PW91 run on tetragonal GeSi3O8 (space group P-4) finished: theoretical smallest direct gap = 5.576 eV
DFT (PBEsol) run on MgO (magnesium oxide) finished: theoretical smallest direct gap = 4.647 eV [lab value: band gap 7.8 eV (direct)]
DFT (PBEsol) run on tetragonal YGaAl2N4 (space group P-42m), +1% uniaxial deformation along [001] finished: theoretical smallest direct gap = 2.505 eV
DFT-LDA run on InSb3Se2Te4, free-standing 2D crystal, keeping the BiSb3Se2Te4 lattice finished: theoretical smallest direct gap = 0.765 eV